| formula | method | newly formed Cr–N bond distance in product 1 [Å] | Mayer's bond order for the new chromium-nitrogen bond in the first-listed product | first product's Hirshfeld charge on chromium [e] | d(H–Cl) of the new bond in the second product [Å] | MBO of the newly formed H–Cl bond in product 2 |
|---|---|---|---|---|---|---|
| gas-phase proton-transfer ligand exchange between CrO2Cl2 and HN(CH3)2 forming CrO2(N(CH3)2)Cl + HCl | ωB97X-D3(BJ) | 1.75 | 1.11 | 0.68 | 1.28 | 0.99 |